First-principles data

compound & space group & case & theory & remark & ΔE vs. the undeformed cell [meV/atom] & ⟨σ_∥⟩ (tension positive) [GPa] \\
\hline
monoclinic TlSbF4 & C2, No. 5 & (001) plane strained biaxially by +2%, remaining dimensions unchanged & PBEsol & doubtful: it relaxed to a cell whose proportions differ from the given one's by over 8% & 1.403 & 0.531 \\